First-principles data

Zr2Mo2C3 (space group C2/m), dilute Bi solute by GGA-PBEsol → solution energy of Bi 4.83 eV, ΔH_sol(Bi) at saturation 4.83 eV, misfit volume of Bi 6.6 Å3